DFT results

LDA run on Pd3Si (Pm-3m), on the lattice of Ni3Si finished: calculated VBM–CBM gap = 0.00 eV
PBEsol run on SnGeSTe (Pm), (100)-plane biaxial strain: +1% finished: frequency of the lowest Γ-point optical mode (negative values denote imaginary frequencies) = 54.24 1/cm
r²SCAN run on HfTiN2S (I4mm), +1% biaxial strain in (001), no Poisson relaxation finished: strain-induced change in total energy = 3.371 meV/atom, average of the two in-plane principal stresses (tension taken as positive) = 2.905 GPa
PBEsol+DMFT run on CoNiAs (P4/nmm) finished: maximum long-time d-shell magnetic moment in the paramagnetic phase = 0.080 Bohr magnetons, max. instantaneous d moment = 1.392 Bohr magnetons, quasiparticle mass renormalization = 1.438